We ran hybrid DFT (HSE06) on AtBiO (P4/nmm) and found that its computed minimum vertical gap between the valence and conduction bands is 2.00 eV.

We ran r2SCAN+rVV10 on H4I3NNa2 (Cm) and found that its static relative permittivity is 8.9.

When Cu4P2Sr (R-3m) (element: Cu) is calculated with r2SCAN, with a core hole, the site-averaged copper 2p3/2 XPS binding energy calculated with a core hole is 933.28 eV and the range of Cu 2p3/2 core-level binding energies across sites is 0.18 eV.

We ran DFT (r2SCAN) on C2RuTh2 (I4/mmm) and found that its site magnetic moment (max.) is 0.83 μ_B, its saturation magnetisation μ_0M_s is 0.00 T, its abs(P(E_F)) is 0.0 % and its energy advantage of parallel spin alignment over the best alternative arrangement is -16 meV per magnetic atom.

When NiPdSb2 (P-3m1) is calculated with DFT (PBEsol), the magnetization M is 0.00 μB/atom.

We ran hybrid DFT (HSE06) on SnO (Pbca) and found that its heat of formation is -1.23 eV atom⁻¹. Measurements on SnO (P4/nmm) find a formation enthalpy of -1.481 eV/atom (298 K).

When Cs2TeSeS (P21) is calculated with r2SCAN+rVV10, the pressure coefficient of the mean refractive index is 125.78 10⁻³ per GPa, the highest photoelastic stress coefficient is 130.98 per TPa, the maximum acousto-optical figure of merit n⁶p²/(ρv³) for longitudinal sound waves is 574.7 10⁻¹⁵ s³/kg and the highest value of the Brillouin figure n⁷p²/(ρv) is 8964.3 10⁻⁹ m² s/kg.

We ran r2SCAN+rVV10 on Ba5CdSb2 (I4/mcm) and found that its magnetization M is 0.07 μB/atom.